Calculations on Cl on O's site next to Sr on Zr's site in monoclinic ZrO2 in P21/c with HSE (remark: shallow levels aren't counted) yield a highest stable charge state of 4 e and a most negative stable charge state of -2 e.